When the (11-22) surface plane of CaY3CuAu3Si4 in P63/mmc, No. 194 is calculated with r2SCAN, the surface energy is 1.25 J/m2.